{"formula": "Ti4Zr4BiSb3", "sg": "#38", "xc": "SOGGA", "remark": "doubtful: the cell and its end members may not have kept one structure", "alloy formation enthalpy from the I4/mmm parent compounds TiZrBi and TiZrSb [meV atom⁻¹]": 2.847}